With LAK on r2SCAN geometries, we obtain for an In atom (neighbours O at 2.06, 2.11, 2.17 and 2.18 Å; nearest metal Ga at 3.01 Å; 1.95 Å from the defect) at an O vacancy (charge +1; the missing O was bonded to 3 In; nearest metals In at 1.9 Å, In at 2.0 Å, In at 2.6 Å, Ga at 2.9 Å and In at 3.1 Å) in amorphous InGaZnO4 of low density (5.53 g/cm³) (remark: a learned potential made the glass; this form is never the stable one in HSE06) a s-orbital spin population in the atom's PAW sphere of 0.049 electrons, a l = 1 projected spin population in the atom's PAW augmentation sphere of 0.051 electrons and a d-orbital spin population in the atom's PAW sphere of 0.012 electrons.

Calculations on an In atom (neighbours O at 2.07, 2.07, 2.15 and 2.19 Å; H at 2.00 Å; nearest metal Zn at 3.03 Å; 2.0 Å from the defect) at an O vacancy holding one H (charge 0; as H on metal; the missing O was bonded to 2 In and 1 Zn; nearest metals In at 2.3 Å, Zn at 2.5 Å, Zn at 2.6 Å, In at 2.7 Å and In at 2.8 Å) in amorphous indium zinc oxide with an atomic In:Zn ratio of 1:5 with HSE06 on r2SCAN geometries (remark: a learned potential made the glass; the structure isn't a minimum in HSE06; this form is never the stable one in HSE06) yield a s-orbital spin population in the atom's PAW sphere of 0.002 electrons, a l = 1 projected spin population in the atom's PAW augmentation sphere of 0.004 electrons and a d-orbital spin population in the atom's PAW sphere of 0.002 electrons.

Calculations on a Ga atom (neighbours O at 1.91, 1.91, 1.91 and 1.92 Å; nearest metal Ga at 2.90 Å; 1.66 Å from the defect) at an O vacancy (charge +1; the missing O was bonded to 3 Ga; nearest metals Ga at 1.7 Å, Ga at 2.0 Å, Ga at 2.3 Å, Ga at 3.3 Å and Ga at 3.3 Å) in amorphous Ga2O3 with LAK on r2SCAN geometries (remark: a learned potential made the glass; this form is never the stable one in HSE06) yield a s-orbital spin population in the atom's PAW sphere of 0.033 electrons, a l = 1 projected spin population in the atom's PAW augmentation sphere of 0.043 electrons and a d-orbital spin population in the atom's PAW sphere of 0.017 electrons.

With r2SCAN, we obtain for an In atom (neighbours O at 2.10, 2.16, 2.18, 2.19 and 2.20 Å; nearest metal Ga at 2.97 Å; 2.5 Å from the defect) at an O vacancy (charge +1; the missing O was bonded to 1 In, 1 Ga and 2 Zn; nearest metals Zn at 2.1 Å, Zn at 2.1 Å, In at 2.5 Å, Ga at 2.9 Å and Ga at 3.2 Å) in a-In–Ga–Zn–O with cation ratio In:Ga:Zn = 3:1:2 (remark: a learned potential made the glass; it may ionize in a larger cell; this form is never the stable one in HSE06) a s-orbital spin population in the atom's PAW sphere of 0.007 electrons, a l = 1 projected spin population in the atom's PAW augmentation sphere of 0.003 electrons and a d-orbital spin population in the atom's PAW sphere of 0.002 electrons.

Calculations on a Ga atom (neighbours O at 1.83, 1.84, 1.87 and 1.93 Å; nearest metal Zn at 3.07 Å; 4.59 Å from the defect) at an O vacancy (charge +1; the missing O was bonded to 2 Ga and 1 Zn; nearest metals Ga at 1.7 Å, Ga at 2.9 Å, Zn at 3.0 Å, Ga at 3.0 Å and Ga at 3.7 Å) in amorphous gallium zinc oxide with an atomic Ga:Zn ratio of 1:1 with HSE06 on r2SCAN geometries (remark: a learned potential made the glass; this form is never the stable one in HSE06) yield a s-orbital spin population in the atom's PAW sphere of 0.004 electrons, a l = 1 projected spin population in the atom's PAW augmentation sphere of 0.003 electrons and a d-orbital spin population in the atom's PAW sphere of 0.001 electrons.

With LAK on r2SCAN geometries, we obtain for an In atom (neighbours O at 2.11, 2.15, 2.15 and 2.24 Å; nearest metal Ga at 3.08 Å; 2.11 Å from the defect) with the most spin in its sphere at an O vacancy (charge +1; the missing O was bonded to 1 In and 3 Ga; nearest metals Ga at 2.1 Å, In at 2.1 Å, Ga at 2.2 Å, Ga at 2.4 Å and Ga at 3.2 Å) in amorphous indium gallium oxide with an atomic In:Ga ratio of 1:2 (remark: a learned potential made the glass; it may ionize in a larger cell; this form is never the stable one in HSE06) a s-orbital spin population in the atom's PAW sphere of 0.143 electrons, a l = 1 projected spin population in the atom's PAW augmentation sphere of 0.073 electrons and a d-orbital spin population in the atom's PAW sphere of 0.005 electrons.

With HSE06 on r2SCAN geometries, we obtain for a Ga atom (neighbours O at 1.81, 1.83 and 1.89 Å; nearest metal Zn at 2.72 Å; 2.3 Å from the defect) with the most spin in its sphere at an O vacancy (charge +1; the missing O was bonded to 1 In, 1 Ga and 2 Zn; nearest metals Zn at 2.2 Å, Ga at 2.3 Å, In at 2.5 Å, Zn at 2.7 Å and Zn at 2.9 Å) in a-In–Ga–Zn–O with cation ratio In:Ga:Zn = 1:1:2 (remark: a learned potential made the glass; this form is never the stable one in HSE06) a s-orbital spin population in the atom's PAW sphere of 0.088 electrons, a l = 1 projected spin population in the atom's PAW augmentation sphere of 0.101 electrons and a d-orbital spin population in the atom's PAW sphere of 0.012 electrons.

Calculations on an O atom (neighbours Zn at 1.96 Å (which has 3 O), Zn at 1.99 Å (4 O), Zn at 2.03 Å (4 O), Zn at 2.28 Å (5 O); 6.05 Å from the defect) at an O vacancy holding one H (charge 0; as H on metal; the missing O was bonded to 1 In and 2 Zn; nearest metals Zn at 1.8 Å, In at 2.2 Å, Zn at 2.5 Å, Zn at 2.8 Å and Zn at 3.0 Å) in a-In–Ga–Zn–O with cation ratio In:Ga:Zn = 1:3:6 with LAK on r2SCAN geometries (remark: a learned potential made the glass; it may ionize in a larger cell; this form is never the stable one in HSE06) yield a s-orbital spin population in the atom's PAW sphere of 0.005 electrons and a l = 1 projected spin population in the atom's PAW augmentation sphere of 0.034 electrons.

With r2SCAN, we obtain for a Zn atom (neighbours O at 1.87 and 1.89 Å; nearest metal Zn at 2.64 Å; 1.74 Å from the defect) with the most spin in its sphere at an O vacancy (charge +1; the missing O was bonded to 4 Zn; nearest metals Zn at 1.7 Å, Zn at 1.9 Å, Zn at 2.1 Å, Zn at 2.5 Å and Zn at 3.4 Å) in amorphous gallium zinc oxide with an atomic Ga:Zn ratio of 1:5 (remark: a learned potential made the glass; this form is never the stable one in HSE06) a s-orbital spin population in the atom's PAW sphere of 0.046 electrons, a l = 1 projected spin population in the atom's PAW augmentation sphere of 0.059 electrons and a d-orbital spin population in the atom's PAW sphere of 0.017 electrons.

With LAK on r2SCAN geometries, we obtain for an O atom (neighbours Zn at 1.95 Å (which has 4 O), In at 2.09 Å (5 O), In at 2.11 Å (5 O); 2.64 Å from the defect) at an O vacancy (charge +1; the missing O was bonded to 2 In and 1 Zn; nearest metals In at 1.9 Å, In at 2.0 Å, Zn at 2.1 Å, Zn at 3.4 Å and Zn at 3.4 Å) in amorphous indium zinc oxide with an atomic In:Zn ratio of 1:1 (remark: a learned potential made the glass; it may ionize in a larger cell; this form is never the stable one in HSE06) a s-orbital spin population in the atom's PAW sphere of 0.006 electrons and a l = 1 projected spin population in the atom's PAW augmentation sphere of 0.036 electrons.

With HSE06 on r2SCAN geometries, we obtain for a Zn atom (neighbours O at 1.92, 1.94 and 1.99 Å; H at 1.79 Å; nearest metal Ga at 3.06 Å; 1.79 Å from the defect) at interstitial H (charge 0; as H on metal; nearest metals Zn at 1.7 Å, Zn at 1.8 Å, Ga at 2.9 Å, In at 3.0 Å and Zn at 3.1 Å) in a-In–Ga–Zn–O with cation ratio In:Ga:Zn = 5:1:6 (remark: a learned potential made the glass; the structure isn't a minimum in HSE06; this form is never the stable one in HSE06) a s-orbital spin population in the atom's PAW sphere of -0.014 electrons, a l = 1 projected spin population in the atom's PAW augmentation sphere of 0.012 electrons and a d-orbital spin population in the atom's PAW sphere of 0.056 electrons.

Calculations on an In atom (neighbours O at 2.00, 2.13, 2.17, 2.19 and 2.21 Å; nearest metal Ga at 3.05 Å; 5.24 Å from the defect) at an O vacancy holding one H (charge 0; as H on metal; the missing O was bonded to 1 In and 2 Ga; nearest metals Ga at 1.6 Å, Ga at 1.9 Å, In at 2.5 Å, Zn at 3.3 Å and In at 3.5 Å) in a-In–Ga–Zn–O with cation ratio In:Ga:Zn = 1:3:2 with HSE06 on r2SCAN geometries (remark: a learned potential made the glass; it may ionize in a larger cell; this form is never the stable one in HSE06) yield a s-orbital spin population in the atom's PAW sphere of 0.002 electrons, a l = 1 projected spin population in the atom's PAW augmentation sphere of 0.001 electrons and a d-orbital spin population in the atom's PAW sphere of 0.001 electrons.

With HSE06 on r2SCAN geometries, we obtain for an O atom (neighbours Ga at 1.86 Å (which has 3 O), In at 2.21 Å (6 O), In at 2.27 Å (5 O); 3.04 Å from the defect) at an O vacancy (charge +1; the missing O was bonded to 2 In and 1 Ga; nearest metals Ga at 1.8 Å, In at 2.5 Å, In at 2.6 Å, Ga at 2.9 Å and In at 3.6 Å) in amorphous In-Ga oxide (In:Ga = 3:1) (remark: a learned potential made the glass; it may ionize in a larger cell; this form is never the stable one in HSE06) a s-orbital spin population in the atom's PAW sphere of 0.005 electrons and a l = 1 projected spin population in the atom's PAW augmentation sphere of 0.056 electrons.

With LAK on r2SCAN geometries, we obtain for an O atom (neighbours Zn at 1.97 Å (which has 4 O), Zn at 1.99 Å (4 O), In at 2.16 Å (6 O), In at 2.24 Å (6 O); H at 2.16 Å; 2.16 Å from the defect) at interstitial H (charge 0; as H on metal; nearest metals Zn at 1.8 Å, Ga at 2.6 Å, Zn at 2.8 Å, In at 2.8 Å and In at 3.1 Å) in a-In–Ga–Zn–O with cation ratio In:Ga:Zn = 4:2:3 (remark: a learned potential made the glass; the structure isn't a minimum in HSE06; this form is never the stable one in HSE06) a s-orbital spin population in the atom's PAW sphere of 0.009 electrons and a l = 1 projected spin population in the atom's PAW augmentation sphere of 0.143 electrons.

With LAK on r2SCAN geometries, we obtain for a Ga atom (neighbours O at 1.85, 1.86 and 1.88 Å; nearest metal Ga at 2.92 Å; 1.64 Å from the defect) with the most spin in its sphere at an O vacancy (charge +1; the missing O was bonded to 3 Ga; nearest metals Ga at 1.6 Å, Ga at 1.8 Å, Ga at 2.4 Å, Ga at 3.6 Å and Ga at 3.7 Å) in a-In–Ga–Zn–O with cation ratio In:Ga:Zn = 1:4:1 (remark: a learned potential made the glass; this form is never the stable one in HSE06) a s-orbital spin population in the atom's PAW sphere of 0.070 electrons, a l = 1 projected spin population in the atom's PAW augmentation sphere of 0.085 electrons and a d-orbital spin population in the atom's PAW sphere of 0.012 electrons.

Calculations on an O atom (neighbours Ga at 1.85 Å (which has 3 O), Ga at 1.86 Å (4 O), Zn at 1.90 Å (4 O); 2.89 Å from the defect) at an O vacancy (charge +1; the missing O was bonded to 2 Ga and 1 Zn; nearest metals Ga at 1.6 Å, Zn at 2.0 Å, Ga at 2.5 Å, Zn at 2.9 Å and Ga at 3.1 Å) in amorphous gallium zinc oxide with an atomic Ga:Zn ratio of 2:1 with HSE06 on r2SCAN geometries (remark: a learned potential made the glass; this form is never the stable one in HSE06) yield a s-orbital spin population in the atom's PAW sphere of 0.005 electrons and a l = 1 projected spin population in the atom's PAW augmentation sphere of 0.042 electrons.

Calculations on a Ga atom (neighbours O at 1.84, 1.89, 1.95, 2.01 and 2.02 Å; nearest metal Ga at 2.81 Å; 4.15 Å from the defect) at an O vacancy (charge +1; the missing O was bonded to 2 Ga and 2 Zn; nearest metals Ga at 1.8 Å, Zn at 2.0 Å, Zn at 2.2 Å, Ga at 2.3 Å and Ga at 3.2 Å) in amorphous gallium zinc oxide with an atomic Ga:Zn ratio of 5:1 with r2SCAN (remark: a learned potential made the glass; this form is never the stable one in HSE06) yield a s-orbital spin population in the atom's PAW sphere of 0.005 electrons, a l = 1 projected spin population in the atom's PAW augmentation sphere of 0.005 electrons and a d-orbital spin population in the atom's PAW sphere of 0.001 electrons.

Calculations on a Ga atom (neighbours O at 1.82, 1.84 and 1.87 Å; nearest metal Zn at 3.10 Å; 1.91 Å from the defect) with the most spin in its sphere at an O vacancy (charge +1; the missing O was bonded to 2 In and 2 Ga; nearest metals Ga at 1.9 Å, In at 2.3 Å, Ga at 2.5 Å, In at 2.8 Å and In at 3.6 Å) in a-In–Ga–Zn–O with cation ratio In:Ga:Zn = 2:3:1 with r2SCAN (remark: a learned potential made the glass; it may ionize in a larger cell; this form is never the stable one in HSE06) yield a s-orbital spin population in the atom's PAW sphere of 0.091 electrons, a l = 1 projected spin population in the atom's PAW augmentation sphere of 0.100 electrons and a d-orbital spin population in the atom's PAW sphere of 0.005 electrons.

Calculations on an In atom (neighbours O at 2.10, 2.11, 2.11, 2.20 and 2.35 Å; nearest metal In at 3.08 Å; 2.36 Å from the defect) at an O vacancy (charge +1; the missing O was bonded to 1 In, 1 Ga and 2 Zn; nearest metals Ga at 1.7 Å, Zn at 2.3 Å, In at 2.4 Å, Zn at 2.5 Å and Zn at 3.3 Å) in a-In–Ga–Zn–O with cation ratio In:Ga:Zn = 4:1:1 with r2SCAN (remark: a learned potential made the glass; it may ionize in a larger cell; this form is never the stable one in HSE06) yield a s-orbital spin population in the atom's PAW sphere of 0.014 electrons, a l = 1 projected spin population in the atom's PAW augmentation sphere of 0.017 electrons and a d-orbital spin population in the atom's PAW sphere of 0.007 electrons.

With LAK on r2SCAN geometries, we obtain for an O atom (neighbours Ga at 1.88 Å (which has 4 O), Ga at 1.92 Å (5 O), Zn at 2.21 Å (5 O), In at 2.31 Å (5 O); 2.72 Å from the defect) at an O vacancy holding two H (charge +1; as H2; the missing O was bonded to 2 In, 1 Ga and 1 Zn; nearest metals Zn at 2.3 Å, In at 2.3 Å, In at 2.5 Å, Ga at 2.5 Å and In at 3.3 Å) in a-In–Ga–Zn–O with cation ratio In:Ga:Zn = 1:2:1 (remark: a learned potential made the glass; this form is never the stable one in HSE06) a s-orbital spin population in the atom's PAW sphere of 0.007 electrons and a l = 1 projected spin population in the atom's PAW augmentation sphere of 0.047 electrons.

Calculations on a Ga atom (neighbours O at 1.86, 1.89 and 1.94 Å; nearest metal In at 2.99 Å; 2.01 Å from the defect) with the most spin in its sphere at an O vacancy holding one H (charge 0; as H on metal; the missing O was bonded to 1 In and 2 Ga; nearest metals Ga at 1.8 Å, Ga at 2.0 Å, In at 2.1 Å, Ga at 3.6 Å and Ga at 3.6 Å) in amorphous indium gallium oxide with an atomic In:Ga ratio of 1:5 with LAK on r2SCAN geometries (remark: a learned potential made the glass; it may ionize in a larger cell; this form is never the stable one in HSE06) yield a s-orbital spin population in the atom's PAW sphere of 0.202 electrons, a l = 1 projected spin population in the atom's PAW augmentation sphere of 0.123 electrons and a d-orbital spin population in the atom's PAW sphere of -0.003 electrons.

Calculations on an In atom (neighbours O at 2.09, 2.10, 2.13 and 2.29 Å; nearest metal Ga at 3.10 Å; 1.94 Å from the defect) with the most spin in its sphere at an O vacancy (charge +1; the missing O was bonded to 1 In and 2 Ga; nearest metals Ga at 1.7 Å, In at 1.9 Å, Ga at 2.5 Å, Ga at 3.3 Å and In at 3.4 Å) in amorphous indium gallium oxide with an atomic In:Ga ratio of 1:1 with r2SCAN (remark: a learned potential made the glass; this form is never the stable one in HSE06) yield a s-orbital spin population in the atom's PAW sphere of 0.070 electrons, a l = 1 projected spin population in the atom's PAW augmentation sphere of 0.083 electrons and a d-orbital spin population in the atom's PAW sphere of 0.009 electrons.

Calculations on an O atom (neighbours Ga at 1.81 Å (which has 3 O), Ga at 2.08 Å (5 O), In at 2.28 Å (6 O), In at 2.62 Å (6 O); 2.88 Å from the defect) at an O vacancy (charge +1; the missing O was bonded to 2 In and 1 Ga; nearest metals Ga at 1.8 Å, In at 2.2 Å, In at 2.6 Å, In at 3.2 Å and In at 3.4 Å) in amorphous indium gallium oxide with an atomic In:Ga ratio of 2:1 with LAK on r2SCAN geometries (remark: a learned potential made the glass; it may ionize in a larger cell; this form is never the stable one in HSE06) yield a s-orbital spin population in the atom's PAW sphere of 0.005 electrons and a l = 1 projected spin population in the atom's PAW augmentation sphere of 0.057 electrons.

With HSE06 on r2SCAN geometries, we obtain for an In atom (neighbours O at 2.16, 2.17, 2.18, 2.20, 2.22 and 2.31 Å; nearest metal Zn at 3.20 Å; 4.37 Å from the defect) at an O vacancy (charge +1; the missing O was bonded to 2 In and 1 Ga; nearest metals In at 1.8 Å, In at 2.1 Å, Ga at 2.3 Å, In at 3.0 Å and Ga at 3.4 Å) in a-In–Ga–Zn–O with cation ratio In:Ga:Zn = 3:2:1 (remark: a learned potential made the glass; it may ionize in a larger cell; this form is never the stable one in HSE06) a s-orbital spin population in the atom's PAW sphere of 0.003 electrons, a l = 1 projected spin population in the atom's PAW augmentation sphere of 0.000 electrons and a d-orbital spin population in the atom's PAW sphere of 0.000 electrons.